Calculated properties

crystal	symmetry	system	functional	mean electron mass [m_e]
KCsClI	No. 123	under an applied pressure of 0.5 GPa	GLLB-SC	0.50
Ge2O3H2	No. 148	applied [11-20]–[1-100] shear of +2.25%	rev-vdW-DF2	1.05